HSE predicts that AuCaGaIn [C2/m, monoclinic] has a calculated band gap of 0.00 eV.

r2SCAN+rVV10 predicts that the (0001) face of Co [R-3m, rhombohedral] (6.7-Å-thick slab) has a calculated band gap of 0.00 eV. Experiment gives bulk Co (P63/mmc) a band gap of 0 eV (a metal, no gap).

r2SCAN+rVV10 predicts that the (100) surface of BaCoSi2 [Pmmn] (5.8 Å film) has a calculated band gap of 0.00 eV.

HSE predicts that the (11-20) surface of HfZr3Sb2P2 [P3m1] (7.6 Å film) has a calculated band gap of 0.00 eV.

optB86b-vdW predicts that CuNbSb3Ta [I212121, orthorhombic] has a calculated band gap of 0.00 eV.

GGA-PBEsol gives the (001) face of C4NbTa4 [I4/m, tetragonal] (8.9-Å-thick slab) a calculated band gap of 0.00 eV.

HSE06+D3(BJ) gives a sheet of AgBrCl [P21/m] (2 layers) a calculated band gap of 0.00 eV.

HSE predicts that Fe2Pd5Pt2 [C2/m, monoclinic] has a calculated band gap of 0.00 eV.